DFT results

RuIn<sub>3</sub> (P4<sub>2</sub>/mnm) was studied in r2SCAN, where its electron mass (in the ab plane) equals 1.7 m_e and its electron mass (along c) equals 0.79 m_e.
Within r²SCAN+rVV10, RbSbH2Cl8 (P-1) is found to have an electron mass (at 2° from [1−10]) of 1.9 m_e, an electron mass (at 11° from [11−1]) of 12 m_e and an electron mass (at 15° from [111]) of 20 m_e.
Within r²SCAN+rVV10, Gd<sub>2</sub>Cl<sub>5</sub> (P2<sub>1</sub>/m) is found to have an electron mass (along b) of 28 m_e.
Within r²SCAN+rVV10, CsAgZnCl<sub>4</sub> (P2<sub>1</sub>/m) is found to have an electron mass (along b) of 0.41 m_e, an electron mass (at 17° from a) of 0.42 m_e and an electron mass (at 17° from the normal to the ab plane) of 0.47 m_e.